Computed values

Within r²SCAN, Sc4SnGeC (Cmcm) is found to have an average QTAIM atomic volume of Sc of 11.8 Å3, an average QTAIM atomic volume of Sn of 40.4 Å3, an average QTAIM atomic volume of Ge of 37.0 Å3 and an average QTAIM atomic volume of C of 16.1 Å3.
Within r2SCAN+rVV10, Tl2Pb2US6 (C2/m) is found to have an average QTAIM atomic volume of Tl of 31.1 Å3, an average QTAIM atomic volume of Pb of 24.7 Å3, an average QTAIM atomic volume of U of 17.5 Å3 and an average QTAIM atomic volume of S of 30.0 Å3.
Within r2SCAN+rVV10, NaTl2AlBr6 (P-3m1) is found to have an average QTAIM atomic volume of Na of 9.1 Å3, an average QTAIM atomic volume of Tl of 34.3 Å3, an average QTAIM atomic volume of Al of 5.0 Å3 and an average QTAIM atomic volume of Br of 36.9 Å3.
SrLaCuSi3 (Fmmm) was studied in r²SCAN, where its average QTAIM atomic volume of Sr equals 18.7 Å3, its average QTAIM atomic volume of La equals 23.4 Å3, its average QTAIM atomic volume of Cu equals 19.3 Å3 and its average QTAIM atomic volume of Si equals 23.3 Å3.
Hf3Re2Tl (P4/mmm) was studied in r²SCAN, where its average QTAIM atomic volume of Hf equals 13.9 Å3, its average QTAIM atomic volume of Re equals 23.5 Å3 and its average QTAIM atomic volume of Tl equals 25.9 Å3.
Within r²SCAN, SrPt3Zn2 (P6/mmm) is found to have an average QTAIM atomic volume of Sr of 17.9 Å3, an average QTAIM atomic volume of Pt of 22.2 Å3 and an average QTAIM atomic volume of Zn of 12.2 Å3.
Within r2SCAN+rVV10, C5H8BrCuF2NO2 (P21/m) is found to have an average QTAIM atomic volume of F of 14.5 Å3.
Within r²SCAN, Y5RuCu4 (P4/mmm) is found to have an average QTAIM atomic volume of Y of 16.2 Å3, an average QTAIM atomic volume of Ru of 26.7 Å3 and an average QTAIM atomic volume of Cu of 24.4 Å3.
Cs3Y3PuO8 (R-3m) was studied in r2SCAN+U, where its average QTAIM atomic volume of Cs equals 31.5 Å3, its average QTAIM atomic volume of Y equals 13.2 Å3, its average QTAIM atomic volume of Pu equals 16.5 Å3 and its average QTAIM atomic volume of O equals 17.1 Å3.
Within r²SCAN, Mg6PdGa2 (P-62m) is found to have an average QTAIM atomic volume of Mg of 7.4 Å3, an average QTAIM atomic volume of Pd of 45.0 Å3 and an average QTAIM atomic volume of Ga of 41.0 Å3.
Within r²SCAN, VCrAlC (P6_3mc) is found to have an average QTAIM atomic volume of V of 10.3 Å3, an average QTAIM atomic volume of Cr of 11.0 Å3, an average QTAIM atomic volume of Al of 15.4 Å3 and an average QTAIM atomic volume of C of 9.9 Å3.
Within r²SCAN, Pr6Pd13Cd4 (Im-3m) is found to have an average QTAIM atomic volume of Pr of 20.7 Å3, an average QTAIM atomic volume of Pd of 20.8 Å3 and an average QTAIM atomic volume of Cd of 20.4 Å3.
Pd12CuAg3 (P4/mmm) was studied in r²SCAN, where its average QTAIM atomic volume of Pd equals 15.5 Å3, its average QTAIM atomic volume of Cu equals 11.2 Å3 and its average QTAIM atomic volume of Ag equals 14.8 Å3.
Within r²SCAN, Ba2RhPd3As4 (P-4m2) is found to have an average QTAIM atomic volume of Ba of 24.2 Å3, an average QTAIM atomic volume of Rh of 20.0 Å3, an average QTAIM atomic volume of Pd of 19.7 Å3 and an average QTAIM atomic volume of As of 20.6 Å3.
Within r²SCAN, wolframite-type InVO4 (P2/c) is found to have an average QTAIM atomic volume of In of 11.4 Å3, an average QTAIM atomic volume of V of 6.3 Å3 and an average QTAIM atomic volume of O of 12.1 Å3.
Pt9AgIn2 (P4/mmm) was studied in r²SCAN, where its average QTAIM atomic volume of Pt equals 17.0 Å3, its average QTAIM atomic volume of Ag equals 13.5 Å3 and its average QTAIM atomic volume of In equals 12.6 Å3.
strontium gadolinium tantalate (Sr2GdTaO6) (C2/m) was studied in r²SCAN, where its average QTAIM atomic volume of Sr equals 17.0 Å3, its average QTAIM atomic volume of Gd equals 14.1 Å3, its average QTAIM atomic volume of Ta equals 8.9 Å3 and its average QTAIM atomic volume of O equals 14.5 Å3.
Ca6CuIn3 (P2_1/m) was studied in r²SCAN, where its average QTAIM atomic volume of Ca equals 17.2 Å3, its average QTAIM atomic volume of Cu equals 43.3 Å3 and its average QTAIM atomic volume of In equals 47.6 Å3.
Within r²SCAN, BaSrCu2Sn4 (Amm2) is found to have an average QTAIM atomic volume of Ba of 27.2 Å3, an average QTAIM atomic volume of Sr of 20.7 Å3, an average QTAIM atomic volume of Cu of 18.7 Å3 and an average QTAIM atomic volume of Sn of 31.5 Å3.
Within r2SCAN+rVV10, AgTa2Te4 (Pm) is found to have an average QTAIM atomic volume of Ag of 23.2 Å3, an average QTAIM atomic volume of Ta of 16.0 Å3 and an average QTAIM atomic volume of Te of 31.1 Å3.
In(IO3)3 (R-3) was studied in r2SCAN+rVV10, where its average QTAIM atomic volume of In equals 11.4 Å3, its average QTAIM atomic volume of I equals 16.3 Å3 and its average QTAIM atomic volume of O equals 14.5 Å3.
Within r²SCAN, LaScNi2Ga2 (P-3m1) is found to have an average QTAIM atomic volume of La of 23.4 Å3, an average QTAIM atomic volume of Sc of 10.6 Å3, an average QTAIM atomic volume of Ni of 18.6 Å3 and an average QTAIM atomic volume of Ga of 19.5 Å3.
Within r²SCAN, Y2PS (R-3m) is found to have an average QTAIM atomic volume of Y of 15.1 Å3, an average QTAIM atomic volume of P of 29.8 Å3 and an average QTAIM atomic volume of S of 28.2 Å3.
Within r²SCAN, SrAu2Al2 (I4/mmm) is found to have an average QTAIM atomic volume of Sr of 18.9 Å3, an average QTAIM atomic volume of Au of 34.7 Å3 and an average QTAIM atomic volume of Al of 9.5 Å3.
Sr2Ca3Pd4 (P2_1/c) was studied in r²SCAN, where its average QTAIM atomic volume of Sr equals 21.2 Å3, its average QTAIM atomic volume of Ca equals 15.0 Å3 and its average QTAIM atomic volume of Pd equals 36.4 Å3.
RbLaTiSe4 (P21/m) was studied in r2SCAN+rVV10, where its average QTAIM atomic volume of Rb equals 29.0 Å3, its average QTAIM atomic volume of La equals 22.4 Å3, its average QTAIM atomic volume of Ti equals 10.7 Å3 and its average QTAIM atomic volume of Se equals 38.5 Å3.
Within r²SCAN, Hf2TiZn6 (P6/mmm) is found to have an average QTAIM atomic volume of Hf of 15.4 Å3, an average QTAIM atomic volume of Ti of 12.3 Å3 and an average QTAIM atomic volume of Zn of 16.9 Å3.
Lu2GeBr2 (R-3m) was studied in r2SCAN+rVV10, where its average QTAIM atomic volume of Lu equals 15.2 Å3, its average QTAIM atomic volume of Ge equals 31.4 Å3 and its average QTAIM atomic volume of Br equals 36.4 Å3.
Within r²SCAN, SrMg6In6 (Immm) is found to have an average QTAIM atomic volume of Sr of 21.5 Å3, an average QTAIM atomic volume of Mg of 8.5 Å3 and an average QTAIM atomic volume of In of 41.2 Å3.
Within r²SCAN, LiBa4Bi3O12 (Im-3m) is found to have an average QTAIM atomic volume of Li of 3.5 Å3, an average QTAIM atomic volume of Ba of 23.4 Å3, an average QTAIM atomic volume of Bi of 11.9 Å3 and an average QTAIM atomic volume of O of 14.5 Å3.
Within r2SCAN+rVV10, LiCO2Br (Pmmn) is found to have an average QTAIM atomic volume of Li of 3.9 Å3, an average QTAIM atomic volume of C of 4.7 Å3, an average QTAIM atomic volume of O of 17.5 Å3 and an average QTAIM atomic volume of Br of 41.0 Å3.
AgMnTe2 (Ibam) was studied in r2SCAN+rVV10, where its average QTAIM atomic volume of Ag equals 21.7 Å3, its average QTAIM atomic volume of Mn equals 14.3 Å3 and its average QTAIM atomic volume of Te equals 37.0 Å3.